Calculated properties

Compound & Symmetry & Theory & Remark & Formation energy from the elements [eV per atom] \\
\hline
Ta$_2$V$_3$W & R$\bar{3}$m, rhombohedral & LDA & - & -0.1 \\
SrMg2Ag & Cmcm & BEEF-vdW & - & -0.2 \\
Pd$_2$Se$_3$ & R$\bar{3}$m, rhombohedral & r2SCAN+rVV10 & - & -0.3 \\
ordered Ti$_{0.75}$Zr$_{0.25}$Ru & C2/m, monoclinic & PBEsol & - & -0.7 \\
ordered ZrNBr$_{0.25}$Cl$_{0.25}$I$_{0.5}$ & Ama2, orthorhombic & rev-vdW-DF2 & - & -1.8 \\
ordered In$_{0.8}$Ga$_{0.2}$As & I$\bar{4}$, tetragonal & vdW-DF-C09 & - & -0.2 \\
Mn4AuC2As & P-6m2 & BEEF-vdW & - & -0.1 \\
Mn$_7$Ni & Pmmm, orthorhombic & MACE-MPA-0 (machine-learned potential) & - & 0.0 \\
Zr$_5$Cr & Cmmm, orthorhombic & r²SCAN & - & 0.1 \\
CoPtNi$_2$Si$_4$ & Pm, monoclinic & r²SCAN & - & -0.5 \\
TaMo$_2$ & Fd$\bar{3}$m, cubic & HSE06 & - & 0.0 \\
Ag$_5$Al & Cmmm, orthorhombic & r2SCAN+SOC & doubtful: it includes the strain energy of another functional's geometry & 0.0 \\
ZnHfN2 & I41/amd & PET-MAD-S 1.6 (machine-learned potential) & - & -1.2 \\
Co3Pt5 & Pmm2 & WC & doubtful: it includes the strain energy of another functional's geometry & 0.0 \\
BiNbO$_4$ (bismuth orthoniobate) & Cmc2$_1$, orthorhombic & PBEsol & - & -2.2 \\
AgAuNiSn & P3m1, trigonal & MACE-MPA-0 (machine-learned potential) & - & 0.1 \\
TiZr3S6Se2 & R-3m & PBEsol & - & -1.5 \\
ordered Sn$_{0.25}$Ge$_{0.75}$Se & R$\bar{3}$m, rhombohedral & PBEsol & - & -0.3 \\
ZnRhH$_6$ & R$\bar{3}$, rhombohedral & AM05 & doubtful: it includes the strain energy of another functional's geometry & 0.2 \\
Si3CSe8 & C2 & PBEsol & - & 0.0 \\
PtCu6In & P-6m2 & optB88-vdW & doubtful: it includes the strain energy of another functional's geometry & 0.0 \\
Sc$_4$Sb$_2$SiP & P$\bar{3}$m1, trigonal & BEEF-vdW & - & -0.9 \\
TiCoCuZn & F$\bar{4}$3m, cubic & MS2 & doubtful: it includes the strain energy of another functional's geometry & -0.3 \\
In$_5$AlP$_4$Sb$_2$ & Cm, monoclinic & PET-OMAD-S (machine-learned potential) & - & -0.2 \\